Computed values

TASK on r²SCAN geometries predicts that germanium (space group Fd-3m) substitutionally doped with vanadium to 6.8×10²⁰ atoms/cm³ (1.56 atomic percent) (neutral dopants in a periodic supercell, undoped r2SCAN lattice parameters, without SOC, CBM taken at L) (remark: not checked against measurements) has a V contribution to the conduction band minimum of 0.6 % and an Ec(minority spin) − Ec(majority spin) of 0.014 eV.